Crystal  Case  Theory  Remark  Lower limit of the log10 uptake rate ratio (Cl-terminated Si/SiO2) at 400 °C  Lower limit of the log10 uptake rate ratio (Cl-terminated Si/SiO2) at 500 °C  Lower limit of the log10 uptake rate ratio (Cl-terminated Si/SiO2) at 600 °C  Upper limit of the log10 uptake rate ratio, Cl-terminated Si vs. SiO2, at 400 °C  Upper limit of the log10 uptake rate ratio, Cl-terminated Si vs. SiO2, at 500 °C  Upper limit of the log10 uptake rate ratio, Cl-terminated Si vs. SiO2, at 600 °C
Si(100)-(2×1), with one Cl on each dimer atom versus amorphous SiO2 with 4.1 OH per nm²  initial uptake of PH3 with no inhibitor, precursor at 10 Pa  transition-state theory on ωB97M-V//r2SCAN+rVV10 (no better than guessing on published processes)  r2SCAN+rVV10 missed its lab check on sticking probabilities; first steps on ideal surfaces, not a film's selectivity; one patch of a glass that a learned potential made; the limits are for a further step that takes 1 s or no time; the slab has a lower form; this approach missed its lab check on selectivity  8.2  7.1  6.2  11.1  11.3  10.3